Computed values

According to rev-vdW-DF2, COOH on Mo(110) with 2.9 preadsorbed (CH₃)₃CN per nm² (slab area 1.75 × 10⁻¹⁴ cm² per cell) (remark: this method missed its lab check on clean surfaces; the clean surface's cell may differ in width) has a change in adsorption energy from the clean surface (positive if weaker) of 0.17 eV.
According to RPBE//r2SCAN+rVV10, the initially clean α-Al₂O₃(11̄02) surface with 6.6 O atoms per nm² each replaced by 2 F (periodic surface cell, 1.22 nm² in area) (remark: a rebuilt layer, which a real surface needn't reach) has a shift of the vacuum level from the unmodified surface (against the potential deep in the slab) of 2.37 eV.